Compound & Space group & System & Functional & Remark & Result \\
\hline
diamond cubic Si & Fd-3m & C on Si's site next to interstitial C, charge 0, spin 1, about D2d symmetry, nucleus: Si with 4 Si at 2.35 to 2.36 Å, 7.22 Å from the atom with the most spin, mean of 8 alike & HSE & - & Voronoi spin population of the atom 0.007 electrons; N_s↑ − N_s↓ in the atom's PAW sphere 0.001 electrons; atomic p spin population ρ_p (PAW sphere) 0.002 electrons \\
zinc-blende SiGe & - & boron dopant on a germanium site paired with a silicon-site vacancy, an ordered alloy, charge -1, spin 1, about C3v symmetry, nucleus: Si with 4 Ge at 2.40 to 2.42 Å, 2.42 Å from the atom with the most spin, mean of 3 alike & r²SCAN on HSE06 geometries & the ground state is unsure & Voronoi spin population of the atom 0.027 electrons \\
alpha-quartz SiO2 & P3221 & vacancy of Si next to interstitial H, charge +1, spin 1, about C1 symmetry, nucleus: Si with 4 O at 1.58 to 1.69 Å, 3.9 Å from the atom with the most spin & DD-PBE0 on HSE06 geometries & - & Voronoi spin population of the atom 0.000 electrons \\
3C-SiC & F-43m & O on C's site next to a vacancy of Si, 3C polytype, charge -1, spin 1/2, about Cs symmetry, nucleus: Si with 4 C at 1.88 to 1.89 Å, 4.63 Å from the atom with the most spin, mean of 2 alike & HSE & - & Voronoi spin population of the atom 0.005 electrons; N_s↑ − N_s↓ in the atom's PAW sphere 0.001 electrons; atomic p spin population ρ_p (PAW sphere) 0.003 electrons; atomic d spin population ρ_d (PAW sphere) 0.001 electrons \\